First-principles data

## IrPt₄ (#87), (001) face, 3.9 Å film
PW91 results
calculated energy band gap: 0.00 eV

## CrNbC₂ (#187)
r2SCAN results
DOS near EF (about ±0.2 eV): 0.567 states/eV per atom
mean carrier speed at the Fermi energy: 3.108 10⁵ m/s

## InGaN₂ (#8), (010) face, 6.7 Å film
SCAN results
remark: doubtful: it includes the strain energy of another functional's geometry
surface energy σ: 1.58 J/m^2

## Ba₂SrCaTi₄O₁₂ (#139)
BLYP results
E_f: -3.21 eV atom⁻¹

## BiSb₃Se₂Te₄, neutral Sb on the Se site (next to 1 Bi and 5 Sb) in a sheet, 20-atom cell
PBE results
thickness t measured between outermost atomic centres: 7.345 Å
average nearest-neighbor outward relaxation at the defect site: 0.034 Å
maximum host-atom displacement: 0.121 Å

## Bi₃Sb₃Se₈S, ultrathin sheet
PBEsol+D3(BJ) results
VBM depth below vacuum: 5.67 eV

## Si₂GeSn (#160)
PET-OMAD-S (machine-learned potential) results
E_f: 0.11 eV atom⁻¹

## delta-TiN, (001) face, 10.5 Å film
PBE results
remark: doubtful: it includes the strain energy of another functional's geometry
surface energy σ: 1.14 J/m^2

## PbSiGe₂ (#156), (112̄0) face, 6.3 Å film
PBE results
WF: 4.29 eV

## LiAlBr₄ (#65), neutral Al vacancy defect, 48-atom cell
PBEsol results
remark: doubtful: the moment doesn't fit the electron count, so bands are partly filled on this k-mesh
total magnetic moment per cell: 2.641 μ_B
largest atomic spin magnetic moment: 0.294 μ_B

## LiNiO2 (C2/m), (100) surface, 9.5 Å film
LDA results
magnetic moment per atom: 0.25 Bohr magnetons per atom

## CaPbS₂ (#166), Bi replacing Ca, 1 in 7
WC results
calculated largest gap near EF: 1.225 eV
calculated energy of the lowest unoccupied state relative to the highest occupied state: 0.000 eV